Computed values

formula & theory & remark & ΔE$_f$ [eV atom⁻¹] \\
\hline
pyrite-type RhSe$_2$ & LAK & - & -0.40 \\
trirutile CoO$_6$Sb$_2$ & HSE06+D3 & D3 may have made this false & -1.54 \\